{"formula": "pristine Cu(111)", "case": "reaction Ta(NMe2)5 → C10H29N5Ta* + H* (by C-H scission; Ta(NMe2)5 = pentakis(dimethylamido)tantalum) at a full inhibitor layer of acetylacetone (enol) (bound by Hacac → C5H7O2* + ½ H2; 2.7 per nm²), 1.48 nm² slab cell, gas phase at 10 Pa", "xc": "transition-state theory on optB88-vdW//r²SCAN+rVV10", "remark": "not checked against measurements; a product has no bond to the surface, and might desorb; an unconfirmed saddle; assumes that the H is carried off; the inhibitors move aside, over an unknown barrier; with estimated vibrations", "common logarithm of the net per-site reaction rate in s⁻¹ at 150 °C, competition from other reactions ignored": -7.0, "common logarithm of the net per-site reaction rate in s⁻¹ at 250 °C, competition from other reactions ignored": -6.0, "common logarithm of the net per-site reaction rate in s⁻¹ at 350 °C, competition from other reactions ignored": -5.3}
{"formula": "pristine W(110)", "case": "reaction [O]* + Mo(CO)6 → [O]Mo(CO)5* + CO at a full inhibitor layer of CF3COOH (bound by CF3COOH → C2OF3* + O* + ½ H2; 3.4 per nm²), 1.48 nm² slab cell, gas phase at 10 Pa", "xc": "transition-state theory on r²SCAN+rVV10", "remark": "not checked against measurements; no saddle was found; the products lie above the transition state; with estimated vibrations", "common logarithm of the net per-site reaction rate in s⁻¹ at 150 °C, competition from other reactions ignored": -9.0, "common logarithm of the net per-site reaction rate in s⁻¹ at 250 °C, competition from other reactions ignored": -6.8, "common logarithm of the net per-site reaction rate in s⁻¹ at 350 °C, competition from other reactions ignored": -5.3}
{"formula": "amorphous Al2O3 with 7.2 OH per nm²", "case": "reaction [C6H4N3]* + MoCl5 → Cl* + [C6H4N3]MoCl4 at a full inhibitor layer of benzotriazole (bound by benzotriazole + OH* → C6H4N3* + H2O; 3.6 per nm²), less one molecule per cell,, 1.11 nm² cell, gas at 10 Pa", "xc": "transition-state theory on r²SCAN+rVV10", "remark": "not checked against measurements; from a constrained structure, not a true saddle; one patch of a glass that a learned potential made; the slab has a lower form; the true top may be higher; with estimated vibrations", "common logarithm of the net per-site reaction rate in s⁻¹ at 250 °C, competition from other reactions ignored": -2.9, "common logarithm of the net per-site reaction rate in s⁻¹ at 400 °C, competition from other reactions ignored": -2.5, "common logarithm of the net per-site reaction rate in s⁻¹ at 550 °C, competition from other reactions ignored": -2.3}
{"formula": "a-SiO2 (4.1 OH/nm²)", "case": "reaction O-[C3H9Si]* + TaCl5 → O-TaCl4* + [C3H9Si]Cl at a full inhibitor layer of (dimethylamino)trimethylsilane (bound by SiMe3(NMe2) + H* → SiC3H9* + C2H7N; 2.8 per nm²), 1.45 nm² slab cell, gas phase at 10 Pa", "xc": "transition-state theory on HSE06-D3(BJ)//r²SCAN+rVV10", "remark": "not checked against measurements; an unconfirmed saddle; one patch of a glass that a learned potential made; the slab has a lower form; with estimated vibrations", "common logarithm of the net per-site reaction rate in s⁻¹ at 250 °C, competition from other reactions ignored": -8.4, "common logarithm of the net per-site reaction rate in s⁻¹ at 400 °C, competition from other reactions ignored": -6.3, "common logarithm of the net per-site reaction rate in s⁻¹ at 550 °C, competition from other reactions ignored": -4.8}
{"formula": "Cu2O(100) with 5.6 bridging OH/nm² (model of native copper oxide)", "case": "reaction Ru(EtCp)(NC4H4) → C11H12NRu* + H* (by C-H scission; Ru(EtCp)(NC4H4) = (ethylcyclopentadienyl)(pyrrolyl)ruthenium), 1.43 nm² slab cell, gas phase at 10 Pa", "xc": "transition-state theory on HSE06-D3(BJ)//r²SCAN+rVV10", "remark": "r2SCAN+rVV10 missed its lab check on sticking probabilities; a by-product's leaving isn't counted; the product can fall back, so it assumes a further step that takes 1 s; with estimated vibrations", "common logarithm of the net per-site reaction rate in s⁻¹ at 150 °C, competition from other reactions ignored": -9.8, "common logarithm of the net per-site reaction rate in s⁻¹ at 250 °C, competition from other reactions ignored": -10.4, "common logarithm of the net per-site reaction rate in s⁻¹ at 350 °C, competition from other reactions ignored": -11.0, "common logarithm of the net per-site reaction rate in s⁻¹ at 450 °C, competition from other reactions ignored": -11.5}
{"formula": "bare Mo(110)", "case": "reaction MoCl5 → MoCl4* + Cl* at a full inhibitor layer of butylphosphonic acid (bound by BuPO3H2 → PC4H10O3* + ½ H2; 5.9 per nm²), 1.54 nm² cell, gas at 10 Pa", "xc": "transition-state theory on optB88-vdW//r²SCAN+rVV10", "remark": "not checked against measurements; each molecule is taken to wait as the bound ion; from a constrained structure, not a true saddle; the adsorbed precursor is ionized, so this holds only at about one per cell; the final products' energy is unknown; with estimated vibrations", "common logarithm of the net per-site reaction rate in s⁻¹ at 250 °C, competition from other reactions ignored": -66.5, "common logarithm of the net per-site reaction rate in s⁻¹ at 400 °C, competition from other reactions ignored": -51.3, "common logarithm of the net per-site reaction rate in s⁻¹ at 550 °C, competition from other reactions ignored": -42.1}
{"formula": "a-Si3N4 surface bearing 4.3 NH2 groups and 4.3 NH groups per nm²", "case": "reaction C4H7O2* + H* → C3H8 + CO2* at a full inhibitor layer of butanoic acid (bound by nPrCOOH + NH2* → C4H7O2* + NH3; 4.3 per nm²), 1.16 nm² supercell", "xc": "transition-state theory on r²SCAN+rVV10", "remark": "this method missed its lab check on layers' densities and losses; its edge-sharing tetrahedra may be unusually reactive; one patch of a glass that a learned potential made; the loss may only thin the layer; the slab has a lower form", "common logarithm of the net per-site reaction rate in s⁻¹ at 150 °C, competition from other reactions ignored": -28.3, "common logarithm of the net per-site reaction rate in s⁻¹ at 250 °C, competition from other reactions ignored": -20.3, "common logarithm of the net per-site reaction rate in s⁻¹ at 350 °C, competition from other reactions ignored": -14.9, "common logarithm of the net per-site reaction rate in s⁻¹ at 450 °C, competition from other reactions ignored": -11.0}
{"formula": "bare amorphous HfO2", "case": "reaction MoO2Cl2 → MoO2Cl* + Cl*, 1.19 nm² cell, gas at 10 Pa", "xc": "transition-state theory on HSE06-D3(BJ)//r²SCAN+rVV10", "remark": "r2SCAN+rVV10 missed its lab check on sticking probabilities; no saddle was found; one patch of a glass that a learned potential made; the path is probably at a poor site; the product can fall back, so it assumes a further step that takes 1 s", "common logarithm of the net per-site reaction rate in s⁻¹ at 150 °C, competition from other reactions ignored": -2.1, "common logarithm of the net per-site reaction rate in s⁻¹ at 250 °C, competition from other reactions ignored": -1.6, "common logarithm of the net per-site reaction rate in s⁻¹ at 350 °C, competition from other reactions ignored": -1.2, "common logarithm of the net per-site reaction rate in s⁻¹ at 450 °C, competition from other reactions ignored": -0.9}
{"formula": "pristine Co(0001)", "case": "reaction Ru(EtCp)2 → C14H17Ru* + H* (by C-H scission; Ru(EtCp)2 = bis(ethylcyclopentadienyl)ruthenium) at a full inhibitor layer of butanal (bound by butanal → C4H7O* + ½ H2; 6.1 per nm²), 1.47 nm² slab cell, gas phase at 10 Pa", "xc": "transition-state theory on r²SCAN+rVV10", "remark": "not checked against measurements; a structure isn't fully relaxed; from a constrained structure, not a true saddle; the final products' energy is unknown; the inhibitors move aside, over an unknown barrier; with estimated vibrations", "common logarithm of the net per-site reaction rate in s⁻¹ at 150 °C, competition from other reactions ignored": -46.4, "common logarithm of the net per-site reaction rate in s⁻¹ at 250 °C, competition from other reactions ignored": -37.8, "common logarithm of the net per-site reaction rate in s⁻¹ at 350 °C, competition from other reactions ignored": -31.9}
{"formula": "wurtzite CoO(0001) with 5.7 bridging OH per nm² (a model of cobalt's native oxide)", "case": "reaction MoCl5 → MoCl4* + Cl* at a full inhibitor layer of acetic acid (bound by AcOH + OH* → C2H3O2* + H2O; 5.7 per nm²), 1.40 nm² cell, gas at 10 Pa", "xc": "transition-state theory on HSE06-D3(BJ)//r²SCAN+rVV10", "remark": "not checked against measurements; a higher saddle may lie on the way; a surface atom is drawn up, over an unknown barrier; from a constrained structure, not a true saddle; its electronic state is in doubt; the adsorbed precursor is ionized, so this holds only at about one per cell; the constraint may raise the top; with estimated vibrations", "common logarithm of the net per-site reaction rate in s⁻¹ at 250 °C, competition from other reactions ignored": -24.5, "common logarithm of the net per-site reaction rate in s⁻¹ at 400 °C, competition from other reactions ignored": -19.2, "common logarithm of the net per-site reaction rate in s⁻¹ at 550 °C, competition from other reactions ignored": -15.8}
{"formula": "clean TiN (100) facet", "case": "reaction [C5H4N]* + Ru(EtCp)(dmpd) → dmpd* + [C5H4N]Ru(EtCp)* (Ru(EtCp)(dmpd) = (2,4-dimethylpentadienyl)(ethylcyclopentadienyl)ruthenium) at a full inhibitor layer of pyridine (bound by pyridine → C5H4N* + ½ H2; 4.5 per nm²), 1.78 nm² slab cell, gas phase at 10 Pa", "xc": "transition-state theory on r²SCAN+rVV10", "remark": "not checked against measurements; from a constrained structure, not a true saddle; the final products' energy is unknown; with estimated vibrations", "common logarithm of the net per-site reaction rate in s⁻¹ at 150 °C, competition from other reactions ignored": -82.8, "common logarithm of the net per-site reaction rate in s⁻¹ at 250 °C, competition from other reactions ignored": -67.3, "common logarithm of the net per-site reaction rate in s⁻¹ at 350 °C, competition from other reactions ignored": -56.7}
{"formula": "a-TiO2 (4.1 OH/nm²)", "case": "reaction MoCl5 → MoCl4* + Cl* at a full inhibitor layer of bis(dimethylamino)dimethylsilane (bound by SiMe2(NMe2)2 + H* → SiC4H12N* + C2H7N; 2.0 per nm²), 1.46 nm² slab cell, gas phase at 10 Pa", "xc": "transition-state theory on rev-vdW-DF2//r²SCAN+rVV10", "remark": "not checked against measurements; in the adsorbed product the ligand only bridges to the surface; one patch of a glass that a learned potential made; the adsorbed precursor is ionized, so this holds only at about one per cell; the product can fall back, so it assumes a further step that takes 1 s; with estimated vibrations", "common logarithm of the net per-site reaction rate in s⁻¹ at 250 °C, competition from other reactions ignored": -9.5, "common logarithm of the net per-site reaction rate in s⁻¹ at 400 °C, competition from other reactions ignored": -10.5, "common logarithm of the net per-site reaction rate in s⁻¹ at 550 °C, competition from other reactions ignored": -11.1}
{"formula": "pristine Ru(0001)", "case": "reaction Ru(tmm)(CO)3 → Ru(tmm)(CO)3* (between the inhibitors; Ru(tmm)(CO)3 = tricarbonyl(trimethylenemethane)ruthenium) at a full inhibitor layer of ethanol (bound by EtOH → C2H5O* + ½ H2; 5.7 per nm²), less one molecule per cell,, 1.57 nm² slab cell, gas phase at 10 Pa", "xc": "transition-state theory on r²SCAN+rVV10", "remark": "not checked against measurements; from a constrained structure, not a true saddle; the inhibitors move aside, over an unknown barrier; the top may be a constrained point on the way into the layer; with estimated vibrations", "common logarithm of the net per-site reaction rate in s⁻¹ at 150 °C, competition from other reactions ignored": -4.5, "common logarithm of the net per-site reaction rate in s⁻¹ at 250 °C, competition from other reactions ignored": -4.0, "common logarithm of the net per-site reaction rate in s⁻¹ at 350 °C, competition from other reactions ignored": -3.6}
{"formula": "H/Si(100)-(2×1) at one H per dimer atom", "case": "reaction Si-H* + Ge2H6 → Si-GeH2(GeH3)* + H2, 1.18 nm² slab cell, gas phase at 10 Pa", "xc": "transition-state theory on optB88-vdW//r²SCAN+rVV10", "remark": "r2SCAN+rVV10 missed its lab check on sticking probabilities; an upper limit; with estimated vibrations", "common logarithm of the net per-site reaction rate in s⁻¹ at 150 °C, competition from other reactions ignored": -19.0, "common logarithm of the net per-site reaction rate in s⁻¹ at 250 °C, competition from other reactions ignored": -15.1, "common logarithm of the net per-site reaction rate in s⁻¹ at 350 °C, competition from other reactions ignored": -12.5, "common logarithm of the net per-site reaction rate in s⁻¹ at 450 °C, competition from other reactions ignored": -10.6}
{"formula": "OH-terminated a-WO3 (4.1 OH/nm²) as a model for tungsten native oxide", "case": "reaction Ru(tmm)(CO)3 → Ru(tmm)(CO)2* + CO (Ru(tmm)(CO)3 = tricarbonyl(trimethylenemethane)ruthenium) at a full inhibitor layer of trimethoxy(propyl)silane (bound by Si(nPr)(OMe)3 + H* → SiC5H13O2* + CH4O; 2.0 per nm²), 1.46 nm² slab cell, gas phase at 10 Pa", "xc": "transition-state theory on rev-vdW-DF2//r²SCAN+rVV10", "remark": "not checked against measurements; an unconfirmed saddle; one patch of a glass that a learned potential made; with estimated vibrations", "common logarithm of the net per-site reaction rate in s⁻¹ at 150 °C, competition from other reactions ignored": -22.4, "common logarithm of the net per-site reaction rate in s⁻¹ at 250 °C, competition from other reactions ignored": -18.3, "common logarithm of the net per-site reaction rate in s⁻¹ at 350 °C, competition from other reactions ignored": -15.4}